Computed values

With DFT-r2SCAN, we obtain for the Sr-Mg-Zn-In compound Sr₂MgZn₃In₄ in P4̄m2 a reflectivity for light of wavelength 450 nm of 57 %, a reflectivity for light of wavelength 550 nm of 56 %, a reflectivity for light of wavelength 633 nm of 59 % and a reflectivity for light of wavelength 650 nm of 58 %.
Calculations on LaNi4Rh in Cmmm with DFT-r2SCAN yield a reflectivity for light of wavelength 450 nm of 58 %, a reflectivity for light of wavelength 550 nm of 61 %, a reflectivity for light of wavelength 633 nm of 63 % and a reflectivity for light of wavelength 650 nm of 63 %.